Simulation summary

Compound	Symmetry	Functional	Total magnetic moment per atom [μB/atom]
Sc-Co-Ga compound Sc2CoGa2	C2/m, No. 12	r²SCAN	0.00
strontium manganese phosphide (SrMn3P2)	C2/m, No. 12	r²SCAN	0.00
Rb3Cu2F6	I4/mmm	r²SCAN+U	0.09
Na3InPu3Se8	R-3m	r²SCAN+rVV10	0.93